Relaxed structures from a DFT study of an N dangling bond (backed by two Si and one Ga) near the interface of Si3N4 on the polar faces of Al0.25Ga0.75N

They can include metastable forms and reference structures, such as a clean host or a free molecule. Learned potentials proposed many of the starting structures, and made any amorphous part.

A reaction's end (Al20Ga55H21N146Si50), relaxed in r2SCAN:
292
Lattice="11.4786 0 0 -0.4415 11.4701 0 -0.3003 -0.2072 23.7841" pbc="T T T"
H 7.271 10.32 0.018
N 10.197 1.201 0.474
N 0.042 6.632 0.54
N 9.174 4.409 0.68
N 6.99 1.982 0.781
N 3.832 2.716 0.835
N 0.749 3.523 0.838
N 6.09 5.028 0.767
N 2.125 8.899 0.837
N 10.562 9.682 0.817
N 4.304 11.081 0.776
N 1.635 0.418 0.942
N 3.101 5.806 0.943
N 8.303 7.372 0.917
N 5.243 8.043 0.907
N 7.467 10.424 1.003
Ga 8.741 2.499 1.241
Ga 10.14 7.858 1.328
Al 9.249 10.969 1.31
Ga 6.536 0.279 1.422
Ga 3.359 0.895 1.436
Al 0.404 1.68 1.353
Ga 5.688 3.19 1.396
Ga 10.951 4.873 1.399
Ga 7.835 5.573 1.444
Al 4.763 6.27 1.448
Ga 1.791 7.05 1.372
Al 0.839 10.189 1.409
Ga 2.579 4.099 1.455
Ga 6.986 8.633 1.539
Ga 3.901 9.331 1.492
N 9.227 10.938 3.228
N 0.358 1.756 3.269
N 8.79 2.516 3.25
N 10.964 4.846 3.31
N 10.103 7.843 3.289
N 0.861 10.077 3.32
N 6.527 0.207 3.369
N 3.49 0.955 3.382
N 5.662 3.322 3.355
N 2.575 4.057 3.403
N 7.825 5.548 3.367
N 4.824 6.33 3.369
N 1.735 7.113 3.369
N 6.947 8.614 3.448
N 3.896 9.321 3.418
Ga 1.683 0.446 3.918
Ga 10.097 1.242 3.939
Ga 6.997 2.014 3.93
Ga 9.202 4.287 3.95
Al 3.042 5.83 3.923
Ga 10.547 9.65 3.927
Ga 3.902 2.755 3.986
Ga 0.804 3.518 3.964
Al 6.087 5.057 3.972
Ga -0.033 6.61 3.989
Ga 8.332 7.343 3.974
Al 5.216 8.079 4.011
Al 2.136 8.857 3.994
Ga 7.455 10.435 3.966
Ga 4.343 11.144 4.032
N 2.998 5.844 5.848
N 1.693 0.46 5.891
N 10.097 1.228 5.892
N 6.987 1.958 5.901
N 3.895 2.751 5.929
N 0.775 3.544 5.919
N 9.252 4.3 5.9
N 6.106 5.043 5.857
N -0.031 6.558 5.941
N 8.336 7.36 5.91
N 5.191 8.13 5.891
N 2.164 8.853 5.896
N 10.536 9.652 5.879
N 7.422 10.456 5.919
N 4.369 11.129 5.983
Al 6.547 0.213 6.53
Ga 8.761 2.499 6.512
Ga 5.669 3.259 6.533
Ga 2.569 4.051 6.522
Al 10.982 4.802 6.521
Ga 7.873 5.558 6.496
Ga 4.774 6.32 6.517
Al 1.721 7.096 6.491
Ga 10.113 7.874 6.531
Ga 6.977 8.644 6.503
Al 3.893 9.366 6.523
Ga 0.831 10.145 6.548
Ga 9.211 10.916 6.541
Ga 3.453 0.964 6.562
Ga 0.385 1.738 6.558
N 6.537 0.215 8.434
N 10.992 4.79 8.418
N 7.827 5.553 8.432
N 1.726 7.096 8.381
N 6.945 8.625 8.447
N 3.922 9.329 8.413
N 3.422 1.001 8.525
N 0.418 1.7 8.529
N 8.758 2.502 8.454
N 5.631 3.284 8.491
N 2.611 4.006 8.484
N 4.828 6.315 8.476
N 10.107 7.911 8.472
N 0.847 10.191 8.522
N 9.212 10.914 8.493
Ga 9.2 4.312 9.029
Ga -0.039 6.602 9.027
Ga 8.315 7.359 9.015
Al 5.222 8.09 9.03
Ga 10.088 1.235 9.11
Ga 6.981 1.998 9.092
Al 3.899 2.756 9.103
Ga 0.842 3.517 9.133
Al 6.107 5.032 9.051
Ga 3.021 5.814 9.091
Ga 2.154 8.857 9.113
Ga 7.428 10.408 9.084
Ga 4.309 11.134 9.065
Al 1.718 0.453 9.17
Ga 10.56 9.693 9.19
N 6.128 5.001 10.944
N -0.017 6.642 10.95
N 8.343 7.381 10.923
N 5.211 8.087 10.916
N 3.903 2.764 11.003
N 9.194 4.313 10.952
N 2.965 5.841 11.038
N 7.431 10.411 11.046
N 4.263 11.049 11.006
N 1.688 0.454 11.095
N 10.069 1.295 11.055
N 7.039 1.98 11.064
N 0.818 3.495 11.133
N 2.179 8.806 11.081
N 10.558 9.754 11.209
Ga 10.967 4.867 11.527
Ga 6.465 0.167 11.591
Al 8.786 2.579 11.58
Ga 5.67 3.229 11.632
Ga 7.86 5.62 11.583
Ga 4.783 6.272 11.557
Ga 10.098 7.9 11.603
Ga 6.983 8.596 11.563
Al 3.928 9.267 11.607
Ga 3.476 0.968 11.712
Al 0.352 1.706 11.655
Al 1.67 7.07 11.677
Ga 2.604 4.057 11.784
Ga 9.13 11.025 11.757
Ga 0.943 10.117 11.869
H 0.228 1.508 13.233
H 3.724 1.125 13.291
N 6.093 0.007 13.422
N 8.941 2.945 13.387
N 10.792 5.202 13.454
N 8.073 5.771 13.499
N 5.006 6.111 13.455
N 1.393 7.151 13.549
N 9.991 7.818 13.496
N 6.978 8.283 13.451
N 4.056 8.694 13.557
N 5.575 3.143 13.727
N 2.952 4.276 13.658
N 9.021 -0.003 13.803
N 1.573 9.832 13.816
H 6.548 3.393 13.943
H -0.017 4.535 13.872
Si 9.146 4.566 13.936
Si 8.394 7.416 14.007
Si 5.487 7.62 14.044
H 4.26 9.629 13.951
Si -0.215 6.842 14.117
Si 4.555 4.657 14.213
H 0.443 2.651 14.295
Si 2.381 8.344 14.317
Si 5.602 1.343 14.447
H 9.32 10.971 14.355
Si 6.955 11.183 14.485
Si 8.837 1.722 14.566
N 0.55 3.389 15.004
N 7.258 1.385 15.145
Si 2.171 3.899 15.12
Si 0.894 10.604 15.11
N 1.523 0.806 15.378
N 10.668 10.649 15.533
N 9.2 4.321 15.604
N 3.369 2.739 15.709
N 8.463 7.858 15.715
N 4.656 0.465 15.771
N 10.093 1.837 15.77
N 5.686 7.656 15.756
N 6.587 10.178 15.79
N 4.708 4.838 15.945
N -0.385 6.793 15.87
Si 10.615 3.458 16.029
N 2.805 8.047 16.008
Si -0.103 0.809 16.137
Si 3.021 1.178 16.144
H 9.04 5.115 16.21
N 1.948 5.254 16.247
Si 7.034 8.589 16.297
Si 4.368 7.93 16.749
Si 4.538 3.347 16.84
Si 9.804 7.585 16.751
N 1.282 10.023 16.752
Si 5.266 10.865 16.779
H 6.424 2.069 16.927
Si 0.498 5.753 17.006
Si 3.441 5.396 17.054
Si -0.369 10.199 17.153
N 4.242 9.577 17.387
N 11.072 4.21 17.47
Si 2.506 9.166 17.454
N 5.697 2.369 17.583
H 6.809 6.046 17.694
N 2.593 1.352 17.792
N 10.297 8.917 17.796
N -0.148 0.316 17.863
N 9.397 6.434 17.943
N 6.852 0.122 18.033
N 4.052 6.703 17.954
N 7.082 8.768 18.01
N 3.491 4.006 18.055
H 2.033 0.617 18.197
N 0.605 6.747 18.444
H 8.748 2.138 18.496
Si 7.926 5.992 18.65
Si 7.37 10.361 18.737
Si 2.668 2.734 18.794
Si 10.06 3.886 18.909
Si 5.916 1.279 19.011
N 9.64 2.206 18.982
N 8.353 4.428 19.198
Si 10.566 6.512 19.227
N 2.105 8.85 19.192
Si 10.359 0.685 19.279
N 8.976 10.671 19.364
Si 10.109 9.296 19.499
Si 6.5 8.126 19.575
Si 4.272 6.279 19.677
N 4.977 -0.06 19.812
N 1.292 3.028 19.823
Si 1.604 7.268 19.796
N 10.927 4.978 19.935
N 3.805 2.307 19.985
N 5.423 4.906 20.02
N 2.563 5.86 20.132
N 7.497 6.863 20.104
N 4.892 7.925 20.127
N 6.397 2.479 20.233
N 9.9 7.771 20.174
N 6.638 9.755 20.176
Si 7.108 4.047 20.296
N 2.139 0.32 20.367
Si 1.716 10.065 20.437
Si 1.123 4.654 20.471
N -0.03 9.889 20.455
Si 4.891 3.374 20.613
Si 3.772 0.745 20.653
Si 4.78 9.739 20.659
Si 1.124 1.598 20.91
N 10.985 0.937 20.999
H -0.39 10.703 20.97
Si 8.694 7.375 21.325
N 0.705 7.37 21.419
H 0.163 8.234 21.377
N 3.136 9.879 21.532
Si 7.26 10.095 21.774
N 8.365 0.285 22.015
N 7.347 4.324 22.036
N 0.773 4.83 22.185
N 9.546 6.031 22.219
N 8.207 8.749 22.178
H 7.561 0.83 22.35
N 4.07 0.944 22.332
N 4.506 3.651 22.27
N 5.529 10.149 22.264
Si 9.805 1.258 22.374
N 1.665 2.297 22.396
N 10.106 3.038 22.379
H 5.472 6.144 22.396
Si -0.163 6.244 22.503
Si 8.957 4.407 22.689
Si 5.763 4.754 22.798
Si 4.048 10.829 22.811
Si 3.421 2.415 22.898
Si 0.368 3.351 22.898
H 1.901 8.672 23.599
H 10.209 9.451 23.576
H 7.946 7.323 23.69
H 4.973 7.895 23.67

A reaction's end (Al20Ga55H21N146Si50), relaxed in r2SCAN:
292
Lattice="11.4786 0 0 -0.4415 11.4701 0 -0.3003 -0.2072 23.7841" pbc="T T T"
H 7.271 10.317 0.016
N 10.198 1.2 0.471
N 0.043 6.632 0.539
N 9.175 4.409 0.68
N 6.99 1.98 0.776
N 3.833 2.715 0.835
N 0.75 3.522 0.837
N 6.091 5.027 0.769
N 2.126 8.898 0.837
N 10.562 9.681 0.816
N 4.304 11.079 0.775
N 1.636 0.416 0.937
N 3.102 5.805 0.939
N 8.304 7.37 0.917
N 5.243 8.042 0.907
N 7.468 10.422 1.001
Ga 8.739 2.499 1.244
Ga 10.14 7.858 1.332
Al 9.249 10.967 1.311
Ga 6.537 0.279 1.423
Ga 3.358 0.893 1.437
Al 0.406 1.678 1.353
Ga 5.69 3.188 1.399
Ga 10.952 4.872 1.401
Ga 7.836 5.572 1.448
Ga 1.793 7.049 1.375
Al 0.84 10.188 1.41
Ga 2.58 4.099 1.457
Al 4.763 6.269 1.45
Ga 6.986 8.632 1.541
Ga 3.902 9.33 1.494
N 8.79 2.514 3.249
N 9.227 10.937 3.227
N 0.358 1.754 3.267
N 10.964 4.845 3.311
N 10.103 7.841 3.289
N 0.861 10.076 3.319
N 6.527 0.206 3.367
N 3.49 0.953 3.381
N 5.663 3.32 3.355
N 2.576 4.056 3.402
N 7.825 5.546 3.368
N 4.824 6.328 3.37
N 1.736 7.111 3.369
N 6.948 8.612 3.447
N 3.897 9.319 3.418
Ga 1.684 0.444 3.922
Ga 10.097 1.24 3.941
Ga 6.998 2.012 3.934
Al 3.042 5.828 3.927
Ga 10.547 9.649 3.929
Ga 3.903 2.753 3.988
Ga 0.805 3.517 3.966
Ga 9.202 4.285 3.954
Al 6.087 5.055 3.975
Ga -0.033 6.608 3.993
Ga 8.332 7.342 3.979
Al 5.217 8.077 4.014
Al 2.137 8.855 3.996
Ga 7.455 10.433 3.969
Ga 4.345 11.143 4.034
N 2.999 5.842 5.85
N 1.692 0.458 5.891
N 10.096 1.225 5.891
N 6.988 1.955 5.902
N 3.896 2.749 5.928
N 0.774 3.543 5.919
N 9.252 4.297 5.902
N 6.107 5.041 5.859
N -0.031 6.557 5.942
N 8.336 7.359 5.913
N 5.192 8.128 5.892
N 2.164 8.85 5.896
N 10.534 9.65 5.878
N 7.422 10.454 5.918
N 4.37 11.127 5.983
Al 6.549 0.211 6.535
Ga 8.762 2.495 6.519
Ga 5.67 3.256 6.537
Ga 2.57 4.048 6.525
Al 10.982 4.8 6.524
Ga 7.874 5.555 6.5
Ga 4.775 6.318 6.52
Al 1.721 7.093 6.493
Ga 10.113 7.874 6.536
Ga 6.978 8.643 6.509
Al 3.894 9.364 6.524
Ga 9.21 10.915 6.546
Ga 3.454 0.962 6.563
Ga 0.382 1.736 6.56
Ga 0.829 10.143 6.551
N 6.538 0.213 8.436
N 10.992 4.789 8.419
N 7.827 5.551 8.435
N 1.726 7.092 8.382
N 3.923 9.327 8.412
N 3.423 0.999 8.522
N 0.414 1.699 8.526
N 8.758 2.497 8.458
N 5.632 3.28 8.493
N 2.612 4.003 8.485
N 4.828 6.312 8.477
N 10.106 7.911 8.476
N 6.947 8.625 8.451
N 0.843 10.187 8.521
N 9.21 10.913 8.492
Ga 9.199 4.306 9.033
Ga -0.041 6.602 9.03
Ga 8.316 7.358 9.019
Al 5.224 8.088 9.031
Ga 10.086 1.226 9.127
Ga 6.982 1.993 9.101
Al 3.899 2.752 9.106
Ga 0.841 3.513 9.134
Al 6.108 5.028 9.054
Ga 3.022 5.811 9.091
Ga 2.154 8.855 9.108
Ga 7.431 10.409 9.102
Ga 4.312 11.133 9.069
Al 1.716 0.452 9.16
Ga 10.551 9.698 9.204
N 6.129 4.997 10.948
N 8.345 7.378 10.928
N 5.211 8.083 10.917
N 3.903 2.76 11.004
N 9.194 4.309 10.955
N 2.966 5.837 11.039
N -0.018 6.64 10.953
N 4.261 11.048 11.006
N 1.681 0.45 11.076
N 10.073 1.289 11.062
N 7.04 1.978 11.071
N 0.819 3.493 11.133
N 2.18 8.801 11.077
N 7.431 10.411 11.055
N 10.548 9.759 11.218
Ga 10.965 4.862 11.527
Ga 6.465 0.164 11.611
Al 0.351 1.701 11.649
Al 8.792 2.569 11.589
Ga 5.67 3.222 11.634
Ga 7.863 5.616 11.583
Ga 4.785 6.269 11.556
Ga 10.099 7.907 11.602
Ga 6.986 8.6 11.56
Al 3.93 9.268 11.601
Ga 3.465 0.961 11.714
Al 1.67 7.066 11.672
Ga 2.605 4.051 11.781
Ga 0.934 10.117 11.829
Ga 9.113 11.04 11.866
H 0.265 1.511 13.234
H 3.611 1.102 13.284
N 6.052 0.001 13.437
N 8.966 2.943 13.39
N 6.981 8.278 13.45
N 10.796 5.202 13.458
N 8.082 5.77 13.5
N 5.007 6.106 13.456
N 1.398 7.145 13.549
N 10 7.826 13.504
N 4.063 8.687 13.555
N 8.987 0.022 13.744
N 5.576 3.138 13.739
N 2.95 4.276 13.66
N 1.587 9.82 13.801
H 6.549 3.393 13.948
H -0.01 4.537 13.868
Si 9.147 4.557 13.939
H 4.271 9.627 13.938
Si 8.398 7.415 14.001
Si 5.494 7.614 14.04
Si -0.211 6.837 14.114
Si 4.556 4.652 14.212
H 0.44 2.657 14.284
Si 2.396 8.33 14.307
Si 6.989 11.178 14.438
Si 5.655 1.342 14.471
Si 8.866 1.644 14.503
N 0.552 3.374 15.016
H 9.865 10.501 14.955
Si 2.171 3.902 15.12
Si 0.962 10.602 15.094
N 7.282 1.38 15.155
N 1.538 0.789 15.405
N 10.701 10.651 15.532
N 9.197 4.328 15.61
N 3.364 2.748 15.719
N 8.472 7.874 15.711
N 4.668 0.477 15.784
N 10.1 1.824 15.764
N 5.693 7.653 15.755
N 6.593 10.183 15.772
N 4.707 4.844 15.946
N -0.383 6.793 15.871
Si 10.601 3.454 16.022
N 2.808 8.048 16.006
Si -0.065 0.868 16.161
Si 3.051 1.187 16.157
H 9.057 5.129 16.21
N 1.946 5.256 16.249
Si 7.034 8.601 16.286
Si 9.801 7.573 16.748
Si 4.377 7.931 16.746
N 1.273 10.013 16.736
Si 4.543 3.356 16.843
Si 5.284 10.868 16.764
H 6.431 2.08 16.923
Si 0.496 5.748 17.006
Si 3.44 5.401 17.052
Si -0.347 10.195 17.202
Si 2.514 9.162 17.446
N 4.244 9.583 17.378
N 11.068 4.205 17.466
N 5.705 2.38 17.583
H 6.807 6.044 17.691
N 2.598 1.361 17.797
N 10.285 8.921 17.791
N -0.138 0.315 17.857
N 9.394 6.434 17.946
N 6.857 0.126 18.03
N 4.051 6.709 17.953
N 7.082 8.772 18.005
N 3.494 4.015 18.059
H 2.098 0.605 18.238
H 8.775 2.128 18.437
N 0.599 6.75 18.442
Si 7.922 5.989 18.65
Si 7.368 10.363 18.733
Si 2.672 2.745 18.798
Si 10.059 3.886 18.905
Si 5.923 1.282 19.006
N 9.642 2.202 18.967
N 8.353 4.427 19.198
Si 10.564 6.509 19.228
N 2.099 8.855 19.18
Si 10.357 0.689 19.287
N 8.978 10.675 19.357
Si 10.098 9.295 19.507
Si 6.5 8.129 19.569
Si 4.273 6.281 19.675
N 4.978 -0.055 19.807
N 1.291 3.032 19.821
Si 1.601 7.27 19.792
N 10.925 4.976 19.933
N 3.801 2.313 19.992
N 5.424 4.907 20.02
N 2.561 5.865 20.129
N 7.496 6.865 20.101
N 4.892 7.929 20.123
N 6.395 2.479 20.234
N 9.898 7.769 20.173
N 6.641 9.758 20.172
Si 7.11 4.044 20.297
N 2.14 0.322 20.363
N -0.031 9.894 20.442
Si 1.719 10.066 20.435
Si 1.121 4.657 20.472
Si 4.892 3.376 20.616
Si 3.775 0.748 20.652
Si 4.782 9.742 20.655
Si 1.128 1.603 20.908
N 10.986 0.941 20.994
H -0.389 10.71 20.958
Si 8.691 7.373 21.325
N 0.703 7.373 21.415
H 0.158 8.234 21.375
N 3.137 9.88 21.526
Si 7.259 10.097 21.773
N 8.366 0.286 22.011
N 7.348 4.322 22.036
N 0.772 4.832 22.184
N 9.546 6.032 22.217
N 8.209 8.752 22.172
H 7.562 0.83 22.348
N 4.07 0.944 22.331
N 4.508 3.652 22.272
N 5.529 10.151 22.259
Si 9.804 1.26 22.38
N 1.667 2.3 22.394
N 10.108 3.038 22.377
H 5.482 6.145 22.397
Si -0.163 6.245 22.506
Si 8.957 4.406 22.691
Si 5.766 4.754 22.802
Si 4.048 10.83 22.812
Si 3.423 2.416 22.899
Si 0.37 3.353 22.899
H 1.901 8.67 23.599
H 10.209 9.449 23.576
H 7.947 7.317 23.69
H 4.97 7.891 23.67

A reaction's end (Al20Ga55H21N146Si50), relaxed in HSE06:
292
Lattice="11.4786 0 0 -0.4415 11.4701 0 -0.3003 -0.2072 23.7841" pbc="T T T"
H 7.298 10.316 0.021
N 10.199 1.202 0.474
N 0.04 6.633 0.534
N 9.175 4.41 0.678
N 6.993 1.981 0.801
N 3.832 2.716 0.832
N 0.752 3.524 0.836
N 6.09 5.028 0.765
N 2.124 8.901 0.846
N 10.564 9.683 0.829
N 4.306 11.077 0.77
N 8.306 7.374 0.92
N 5.245 8.043 0.916
N 1.637 0.417 0.958
N 3.101 5.807 0.963
N 7.472 10.421 1.008
Ga 8.744 2.499 1.244
Ga 10.141 7.859 1.334
Al 9.253 10.971 1.32
Ga 6.539 0.275 1.423
Ga 3.364 0.894 1.435
Al 0.406 1.68 1.356
Ga 5.688 3.192 1.397
Ga 10.953 4.874 1.394
Ga 7.835 5.574 1.442
Ga 1.788 7.052 1.375
Al 0.84 10.191 1.425
Ga 2.58 4.096 1.458
Al 4.764 6.269 1.455
Ga 6.989 8.632 1.546
Ga 3.902 9.33 1.496
N 9.229 10.938 3.237
N 0.358 1.757 3.273
N 8.793 2.516 3.253
N 10.965 4.847 3.307
N 10.103 7.842 3.294
N 0.862 10.076 3.332
N 6.528 0.205 3.371
N 3.495 0.955 3.382
N 5.662 3.322 3.356
N 2.576 4.055 3.405
N 7.827 5.548 3.366
N 4.828 6.329 3.375
N 1.733 7.113 3.372
N 3.898 9.322 3.421
N 6.949 8.614 3.453
Ga 1.688 0.448 3.916
Ga 10.099 1.243 3.942
Ga 6.999 2.013 3.927
Al 3.042 5.83 3.92
Ga 10.547 9.648 3.932
Ga 3.904 2.755 3.988
Ga 0.804 3.522 3.965
Ga 9.204 4.287 3.95
Al 6.089 5.056 3.975
Ga -0.033 6.608 3.993
Ga 8.332 7.342 3.978
Al 5.217 8.079 4.015
Al 2.14 8.854 3.998
Ga 7.454 10.435 3.97
Ga 4.346 11.144 4.035
N 3 5.843 5.848
N 1.695 0.461 5.891
N 10.098 1.227 5.895
N 6.989 1.958 5.9
N 3.896 2.75 5.93
N 0.775 3.544 5.92
N 9.253 4.3 5.901
N 6.108 5.042 5.86
N -0.031 6.558 5.943
N 8.336 7.359 5.914
N 5.193 8.128 5.894
N 2.165 8.851 5.899
N 10.536 9.65 5.883
N 7.424 10.454 5.922
N 4.37 11.129 5.986
Al 6.549 0.212 6.532
Ga 8.762 2.498 6.513
Ga 5.669 3.258 6.533
Ga 2.57 4.051 6.521
Al 10.983 4.801 6.524
Ga 7.874 5.557 6.498
Ga 4.774 6.319 6.515
Al 1.723 7.093 6.491
Ga 10.114 7.873 6.534
Ga 6.977 8.643 6.505
Al 3.896 9.364 6.524
Ga 0.832 10.146 6.548
Ga 9.212 10.916 6.544
Ga 3.454 0.964 6.563
Ga 0.386 1.737 6.556
N 6.538 0.215 8.436
N 10.992 4.789 8.42
N 7.828 5.551 8.434
N 1.727 7.093 8.381
N 6.946 8.624 8.45
N 3.923 9.327 8.414
N 3.424 0.999 8.526
N 0.418 1.699 8.527
N 8.758 2.5 8.455
N 5.632 3.282 8.491
N 2.612 4.006 8.482
N 4.827 6.313 8.475
N 10.106 7.909 8.476
N 0.847 10.189 8.52
N 9.212 10.913 8.495
Ga 9.2 4.308 9.029
Ga -0.038 6.601 9.026
Ga 8.314 7.357 9.017
Al 5.223 8.088 9.029
Ga 10.088 1.234 9.108
Ga 6.982 1.997 9.092
Al 3.898 2.757 9.102
Ga 0.844 3.514 9.13
Al 6.107 5.031 9.051
Ga 3.022 5.813 9.091
Ga 2.155 8.855 9.109
Ga 7.427 10.407 9.086
Ga 4.312 11.132 9.064
Al 1.718 0.452 9.167
Ga 10.56 9.692 9.191
N 6.128 4.998 10.945
N -0.018 6.639 10.95
N 8.342 7.378 10.925
N 5.211 8.082 10.917
N 3.902 2.763 11.002
N 9.195 4.311 10.953
N 2.964 5.84 11.038
N 7.43 10.409 11.05
N 4.266 11.045 11.005
N 1.687 0.45 11.09
N 10.068 1.293 11.052
N 7.038 1.978 11.063
N 0.82 3.495 11.127
N 2.177 8.805 11.077
N 10.557 9.752 11.21
Ga 10.968 4.863 11.526
Ga 6.465 0.166 11.594
Al 0.354 1.707 11.646
Al 8.786 2.577 11.578
Ga 5.669 3.227 11.629
Ga 7.861 5.617 11.582
Ga 4.782 6.269 11.558
Ga 10.097 7.897 11.604
Ga 6.982 8.593 11.565
Al 3.926 9.262 11.601
Ga 3.476 0.964 11.704
Al 1.668 7.07 11.676
Ga 2.604 4.056 11.782
Ga 9.131 11.025 11.755
Ga 0.942 10.115 11.866
H 0.237 1.507 13.224
H 3.711 1.119 13.287
N 6.096 0.023 13.427
N 8.943 2.943 13.384
N 10.796 5.197 13.454
N 8.076 5.764 13.497
N 5.008 6.1 13.456
N 1.387 7.155 13.549
N 9.985 7.809 13.496
N 6.975 8.273 13.452
N 4.053 8.685 13.555
N 5.57 3.137 13.733
N 2.948 4.278 13.66
N 9.02 0.004 13.809
N 1.57 9.831 13.816
H 6.541 3.391 13.947
H -0.019 4.532 13.877
Si 9.152 4.563 13.93
H 4.259 9.617 13.945
Si 8.39 7.406 14.008
Si 5.484 7.611 14.042
Si -0.22 6.838 14.115
Si 4.548 4.65 14.217
H 0.451 2.649 14.308
Si 2.378 8.345 14.315
H 9.318 10.982 14.361
Si 5.61 1.353 14.456
Si 6.955 11.194 14.491
Si 8.842 1.726 14.568
N 0.555 3.389 15.011
Si 2.173 3.906 15.126
Si 0.898 10.605 15.111
N 7.263 1.39 15.152
N 1.528 0.806 15.382
N 10.674 10.654 15.532
N 9.205 4.316 15.597
N 3.369 2.746 15.709
N 8.458 7.853 15.715
N 4.66 0.477 15.771
N 10.102 1.839 15.767
N 5.684 7.656 15.754
N 6.586 10.181 15.789
N 4.697 4.839 15.949
N -0.391 6.789 15.867
Si 10.617 3.46 16.026
N 2.804 8.049 16.006
Si -0.095 0.81 16.137
Si 3.025 1.185 16.145
H 9.041 5.106 16.204
N 1.942 5.255 16.255
Si 7.03 8.591 16.29
Si 9.801 7.583 16.749
Si 4.369 7.934 16.747
N 1.28 10.023 16.749
Si 4.53 3.349 16.844
Si 5.267 10.87 16.778
H 6.411 2.06 16.927
Si 0.487 5.753 17.007
Si 3.435 5.399 17.057
Si -0.369 10.201 17.151
Si 2.506 9.164 17.446
N 4.238 9.58 17.377
N 11.065 4.217 17.468
N 5.686 2.365 17.582
H 6.808 6.054 17.698
N 2.59 1.362 17.79
N 10.295 8.917 17.788
N -0.147 0.316 17.86
N 9.399 6.433 17.944
N 6.84 0.126 18.033
N 4.048 6.708 17.952
N 7.077 8.773 18.006
N 3.493 4.011 18.062
H 2.029 0.627 18.192
N 0.6 6.75 18.44
H 8.744 2.147 18.525
Si 7.929 5.997 18.652
Si 7.364 10.365 18.731
Si 2.672 2.736 18.798
Si 10.06 3.895 18.907
Si 5.901 1.286 19.011
N 9.65 2.213 18.978
N 8.354 4.434 19.202
Si 10.566 6.517 19.229
N 2.107 8.849 19.184
Si 10.363 0.688 19.276
N 8.973 10.677 19.353
Si 10.105 9.301 19.487
Si 6.498 8.129 19.569
Si 4.27 6.284 19.672
N 4.978 -0.059 19.812
N 1.3 3.035 19.827
Si 1.6 7.269 19.787
N 10.931 4.983 19.933
N 3.814 2.299 19.981
N 5.421 4.911 20.03
N 2.56 5.865 20.127
N 7.495 6.865 20.102
N 4.892 7.93 20.12
N 6.395 2.49 20.226
N 9.894 7.779 20.171
N 6.638 9.757 20.17
Si 7.103 4.059 20.296
N 2.137 0.323 20.36
N -0.028 9.893 20.436
Si 1.717 10.067 20.422
Si 1.125 4.663 20.469
Si 4.893 3.372 20.613
Si 3.77 0.736 20.655
Si 4.782 9.745 20.651
Si 1.127 1.603 20.907
N 10.988 0.938 20.999
H -0.386 10.705 20.953
Si 8.689 7.377 21.32
H 0.147 8.224 21.348
N 0.693 7.365 21.399
N 3.139 9.893 21.517
Si 7.26 10.094 21.768
N 8.374 0.277 22.021
N 7.346 4.326 22.035
N 0.771 4.83 22.183
N 9.543 6.032 22.213
N 8.197 8.744 22.177
H 7.568 0.826 22.338
N 4.065 0.943 22.333
N 4.507 3.645 22.269
N 5.53 10.151 22.254
Si 9.811 1.256 22.377
N 1.666 2.299 22.396
N 10.107 3.035 22.384
H 5.461 6.141 22.395
Si -0.17 6.24 22.493
Si 8.956 4.407 22.689
Si 5.761 4.751 22.794
Si 4.051 10.83 22.804
Si 3.42 2.414 22.895
Si 0.367 3.351 22.896
H 1.892 8.683 23.611
H 10.216 9.458 23.591
H 7.953 7.33 23.695
H 4.975 7.887 23.681
